DFT results

When an O atom (bonded to 1 In, 2 Ga and 1 Zn at 1.93 to 2.28 Å) in amorphous InGaZnO4 (cooled at 3 K/ps) (defect-free, quenched sample 3) is calculated with r²SCAN (remark: such values missed their lab check; a learned potential made the glass), the ¹⁷O quadrupole coupling constant (C_Q) is 3.45 MHz and the asymmetry ηQ of the quadrupole coupling tensor is 0.57.